* anatase HfO$_2$: LDA density 8.563 g cm⁻³, avg. NN distance r$_{NN}$ 2.040 Å, unit cell dimension a 3.956 Å, c-axis length 10.43 Å, average distance from the Hf site to its 6 nearest neighbors 2.063 Å [experiment: HfO2 (phase not stated): density = 10.108 g/cm³ (X-ray diffraction)]
* In2Ga2N3As (P3m1), at 2 GPa: PBE+D3(BJ) average volume per atom 15.7 A^3/atom
* monoclinic palladium nickel germanide PdNi$_3$Ge$_4$ (Pm, #6), -1% [100] uniaxial strain: SevenNet-0 (machine-learned potential) average volume per atom 14.4 A^3/atom
* tetragonal strontium titanium tin oxide Sr$_2$TiSnO$_6$ (P4/mmm, #123), P = 2 GPa: r2SCAN average volume per atom 12.6 A^3/atom
* tetragonal Cs$_2$SnGeI$_6$ (P4/m, #83): PBE E$_f$ -1.02 eV per atom
* monoclinic ordered Ge$_{0.2}$Si$_{0.8}$C (Cm, #8), ε$_{biax}$ = +4.5% in the (100) plane: PET-OMat-S (machine-learned potential) E$_{strain}$ 45.78 meV per atom, average in-plane normal stress (+ tensile, − compressive) 14.08 GPa
* WC-type NbN (P$\bar{6}$m2, #187), ε$_{biax}$ = -2.4% in the (10$\bar{1}$0) plane: LDA electronic density of states near the Fermi level (within about 0.2 eV) 0.127 states/eV per atom
* Pt3P (I-4): revPBE calculated electronic band gap 0.00 eV
* Mg4HfTiO8 (C2/m): PBEsol average volume per atom 11.2 A^3/atom
* Ge2Sn2S3Se (Cm): HSE06@PBE (remark: doubtful: the step to a band edge, which was taken from another method's bands, may not hold here) calculated electronic band gap 0.00 eV
* rhombohedral ordered In$_{0.75}$Ga$_{0.25}$N (R3m, #160): r2SCAN average volume per atom 14.6 A^3/atom
* collapsed tetragonal CaFe$_2$As$_2$, ε$_{biax}$ = -2.4% in the (110) plane: TPSS average volume per atom 15.6 A^3/atom